Q: What does PBEsol on HSE06 geometries give for a Be_Ga-V_Ga pair in wurtzite gallium(III) nitride (charge -2, spin 1, about C1 symmetry, nucleus: Ga with 4 N at 1.92 to 1.95 Å, 3.94 Å from the atom with the most spin) (remark: the isotropic part lacks core polarization)?
A: The isotropic hf interaction constant a of ⁶⁹Ga is -38.2 MHz and the axial hyperfine coupling constant b of ⁶⁹Ga (with A∥ = a + 2b) is 1.52 MHz.